First-principles data

alpha-GeTe (space group R3m), Sn on Ge's site; r²SCAN+rVV10 with HSE06 band edges (remark: this method missed its lab check); sole stable charge state: 0.00 e